Simulation summary

Calculations on N at an interstitial site complexed with substitutional As in elemental silicon-I (total magnetic moment 0 μB for q = +2 and 1 μB for q = +1) with HSE (remark: one charge is never the lowest (negative U); the pair isn't bound at some charges) yield a ΔQ (+2/+1) of 1.52 amu^½ Å and a peak atomic displacement for the +2/+1 charge-state pair of 0.25 Å. With RPBE//r2SCAN+rVV10, we obtain for the ligand transfer F* + AlH(CH3)2 → H* + AlF(CH3)2, which hands H to a top Al atom (originally bonded to 4 F and 2 O) on amorphous-phase AlOF (A = 1.39 nm² per surface cell) (remark: r2SCAN+rVV10 missed its lab check on barriers; a higher saddle may lie on the way; a lower path may exist; a more strongly bound state lies off this path; one site of one small amorphous model; the barrier may be largely the molecule's release from another site; the ligand ends on another atom; the saddle may be that of another motion; the starting site has a lower form) an overall barrier including desorption (largest rise from any state to a later one) of 1.43 eV. With r2SCAN+rVV10, we obtain for the reaction Si-O + HCl → Si-Cl + H-O of one molecule with one Si-O bond in x = 1.75 composition of a-SiOₓ modeled by Si₄₀O₇₀ (at one 1.65 Å bond picked for a low transition state, with the attacked Si bonded to 3 O and 1 Si, and the leaving O to 2 Si at an angle of 146° to the bond, with the molecule beside it, before it reacts) (remark: the glass is a bond-switching model) a Si–O distance for the scissile bond (attacked to departing atom) of 1.65 Å, a Si–Cl_mol distance at the attacked Si of 6.40 Å, a distance between the attacking molecule's chlorine and the transferring hydrogen of 1.29 Å and an interatomic distance between the departing O and the migrating H of 4.87 Å. With r2SCAN+rVV10//rev-vdW-DF2, we obtain for SiCl4 adsorbed on Ni/Si-terminated NiSi(111) precovered with 1.9 acac per nm² (1.54 nm² cell, acac: acetylacetonate) (remark: the same calculation in rev-vdW-DF2 missed its lab check on clean surfaces) a surface binding energy of the adsorbate, Eb (negative if bound) of -0.54 eV.